La₂Mg₅Zn₃ (space group C2) by optB88-vdW (remark: doubtful: it includes the strain energy of another functional's geometry) => formation energy from the elements -0.08 eV per atom
Al₇N₂P₂As₃ (space group Cm), in the Ga₇N₂P₂As₃ lattice by r2SCAN+rVV10 => orientationally averaged effective hole mass (harmonic average) 0.425 m_e
RbAlP (space group C2/m) by optB88-vdW => computed band gap 0.73 eV
Au₈Sn₃ (space group C2/m) by SevenNet-0 (machine-learned potential) (remark: doubtful: it relaxed to a cell whose proportions differ from the given one's by over 8%) => lowest optical-branch frequency at the BZ center (negative for an imaginary mode) 13.15 cm^-1
In2BiS (space group P4/mmm) by optB86b-vdW => average volume per atom 26.9 Å3/atom
K2Au2ZrTe4 (space group C2) by GGA-PBEsol => formation energy from the elements -0.61 eV per atom
In₈Sb₂AsP₃ (space group Pm) by PET-MAD-S 1.6 (machine-learned potential) => average volume per atom 24.4 Å3/atom
SrCa₂N₂ (space group P-3m1) by GGA-PBEsol => average volume per atom 18.2 Å3/atom
Ca₅In₄Al (space group P4/mmm) by GGA-PBEsol => formation energy from the elements -0.45 eV per atom
Cu4CdHgCl8 (space group Amm2) by PET-OMat-S (machine-learned potential) (remark: without LO-TO splitting) => ω_max(Γ) 241 cm^-1
TaSiGe (space group P3₁12), uniaxial strain ∥ [0001]: -2.4%, transverse dimensions constant by GGA-PBEsol => computed band gap 0.00 eV; vs lab value: unstrained TaSiGe (phase not stated): band gap = 0 eV (metallic, no gap)
AsFCl2 (space group Cm) by HSE06+D3(BJ) (remark: doubtful: it includes the strain energy of another functional's geometry) => formation energy from the elements -1.21 eV per atom